{"formula": "amorphous ZrO2 covered by crystalline HfTaC2, with 2 interfacial O atoms per nm²", "xc": "r2SCAN with HSE06 band edges", "remark": "a learned potential made the glass; doubtful", "p-type SBH [eV]": 3.199}
{"formula": "I41md NbP(001) on P-3m1 Nd2O2Se(0001)", "xc": "r2SCAN+rVV10 with HSE06 band edges", "remark": "this method failed a lab check: a barrier's change between two metals on one substrate; 4f levels left out", "n-type SBH [eV]": 0.86, "p-type SBH [eV]": 2.12}
{"formula": "monoclinic Ta2O5(100)/1L-WS2 interface", "xc": "r2SCAN+rVV10", "remark": "an idealized interface; this method failed its lab check", "inverse interface capacitance (electronic and ionic response) [m²/F]": 9.0, "additional equivalent oxide thickness (EOT) including ionic relaxation [Å]": 3.1}
{"formula": "HfGe2 on InAlAs2(001)", "xc": "r2SCAN with HSE06 band edges", "remark": "this method failed a lab check: a barrier's change between two contacts on one III–V crystal; this method failed a lab check: a barrier's change between two nitrides or other such compounds on Si or Ge", "n-type SBH [eV]": 0.66, "p-type SBH [eV]": 0.70}